## TiMoVC2 [R3m]
DFT-PBEsol results
theoretical density: 6.671 g/cm3
average distance from each atom to its closest neighbor: 2.073 angstrom
cell parameter a: 2.995 angstrom
lattice parameter c: 21.04 angstrom
average distance from the Mo site to its 3 nearest neighbors: 2.057 angstrom

## cubic Sc3YN [Pm-3m]
DFT-r2SCAN results
lowest q = 0 optical phonon frequency ν_opt (minus sign if imaginary): 161.1 1/cm